Simulation summary

With rev-vdW-DF2, we obtain for Cl(ads) on CoAl(110) with Al/Co termination and 6.6 H(ads) per nm² already present (cell cross-section 0.91 nm^2) a shortest bond from adsorbate Cl to surface Co of 2.35 Å and a shortest bond from adsorbate Cl to surface Al of 2.38 Å.